Calculated properties

r2SCAN+rVV10//rev-vdW-DF2 predicts that the reaction MoO(PhEt)* → Mo(PhEt)* + O* on Mo(321) (PhEt: ethylbenzene) (remark: this method puts whole depositions too far uphill) has a reaction energy (each species adsorbed separately) of 0.07 eV.
RPBE//rev-vdW-DF2 gives the elementary step Ti(NH$_2$)I$_3$* + H* → Ti(NH$_2$)I$_2$* + HI* on N/Ti-terminated TiN(100) (remark: this method puts whole depositions too far uphill) a reaction energy (each species adsorbed separately) of 1.66 eV.
r2SCAN+rVV10//rev-vdW-DF2 predicts that the reaction SiHF3* → SiHF2* + F* on Si-terminated Mo3Si(110) (remark: not checked against measurements) has a reaction energy (each species adsorbed separately) of 0.17 eV.
RPBE//rev-vdW-DF2 predicts that the reaction Cu(CH$_3$)* + H* → Cu* + CH$_4$* on Cu(111) (remark: this method puts whole depositions too far uphill) has a reaction energy (each species adsorbed separately) of -0.70 eV.
rev-vdW-DF2 predicts that the elementary step CH$_3$CH* → CH$_3$C* + H* on the Al-terminated (110) surface of γ-TiAl (remark: not checked against measurements) has a reaction energy (each species adsorbed separately) of -0.39 eV.
rev-vdW-DF2 gives the reaction SiH$_3$Cl(a) → SiH$_3$(a) + Cl(a) on δ-Ni$_2$Si(100), Ni termination, b < a < c axis convention (remark: not checked against measurements) a reaction energy (each species adsorbed separately) of -0.56 eV.
ωB97M-V//r2SCAN+rVV10 gives the reaction O-H* + Hf(OtBu)4 → O-Hf(OtBu)3* + tBuOH (Hf(OtBu)4 = tetrakis(tert-butoxo)hafnium) at a full inhibitor layer of acetic acid (bound by AcOH + OH* → C2H3O2* + H2O; 3.4 per nm²), less one molecule per cell, on a-SiO$_2$ (4.1 OH/nm²) (supercell area of 1.45 nm²) (remark: not checked against measurements; one patch of a glass that a learned potential made; the separated products may be too high; the slab has a lower form) a reaction energy (from the separated reactants to the separated products) of -1.00 eV.
rev-vdW-DF2 gives loss of a C atom from CH$_2$C* to the Pt(111) surface, leaving CH$_2$* + C* (remark: not checked against measurements) a reaction energy (each species adsorbed separately) of 0.64 eV.
rev-vdW-DF2 gives the surface reaction Ru(CH$_2$CHCH$_2$)_ads → Ru(CH$_2$CHCH)_ads + H_ads on single-crystal Ru(0001) (remark: this method puts whole depositions too far uphill) a reaction energy (each species adsorbed separately) of -0.25 eV.
rev-vdW-DF2 predicts that the bond-breaking step RhCl$_2$* → RhCl* + chlorine adatom on rhodium (211) with a preadsorbed CO density of 5.6 nm⁻² (A = 1.07 nm²) (remark: this method puts whole depositions too far uphill) has a reaction energy (each species adsorbed separately) of 0.03 eV.
rev-vdW-DF2//r2SCAN+rVV10 predicts that the reaction SiH2Cl* → SiHCl* + H* (decomposition of an adsorbed fragment; the group's H moves to a surface Si atom that is bonded to its site, and its Si atom bonds to a surface Si atom that is bonded to its site) at neighbouring atoms of two dimers in one row (Si-SiH2Cl and Si-Cl) on Si(001) 2×1 surface without co-adsorbates (surface supercell of 2.36 nm²) (remark: not checked against measurements; a bare dimer is flat rather than buckled in some state; a structure isn't fully relaxed; its electronic state is in doubt) has a reaction energy (to the product, at the best site found) of -0.75 eV.
optB88-vdW//rev-vdW-DF2 gives the dissociation of adsorbed BC into adsorbed B and C on the Si-terminated (10-12) surface of TaSi$_2$ (remark: not checked against measurements; the surface itself rearranges) a reaction energy (each species adsorbed separately) of 0.49 eV.